DFT results

Q: What does RPBE ΔSCF on r2SCAN+rVV10 geometries give for a surface Ru atom (bonded to O and 9 Ru, and to Zn of the adsorbate; 1.2 Å below the adsorbate-free surface's top heavy atom) beside intact adsorbed ZnMe2 on Ru(0001) surface with a 1/4 ML p(2×2) oxygen adlayer in hcp hollow sites (coverage 0.99 per nm²) (remark: its lab check passed, but had no case like this; at best metastable, as a reacted form is lower)?
A: The Ru 3d5/2 BE (vs. E_F, one-point calibration to experiment) is 279.97 eV and the E_B(Ru 3d5/2) − E_B(substrate Ru 3d5/2) is -0.03 eV.